compound  space group  case  theory  magnetic moment per atom [μB/atom]  measured
RhFe  Cmmm  -  DFT (LDA)  1.47  RhFe (CsCl-type, Pm-3m): saturation moment per atom = 1.85 μB (polycrystal, 52.0 at.% Rh; high-temperature ferromagnetic phase, extrapolated to 0 K, magnetization)
Fe2Pt2PdNi  Cm, monoclinic  +1.2% uniaxial strain along [100]  DFT-PBEsol  1.24  -
Fe3Co2Mn  P-3m1  -  revPBE  2.12  -
VSSe  -  two-dimensional crystal  MS2  0.33  -